Simulation summary

As4In2MgSn (space group #121), pressurized to 1 GPa by PBE0+SOC -> lowest zone-center optical phonon frequency (negative if imaginary) 60.55 cm^-1
AgF6Te (space group #225), ε_biax = +2.4% in the (111) plane by r²SCAN -> cell volume per atom 20.0 Å³/atom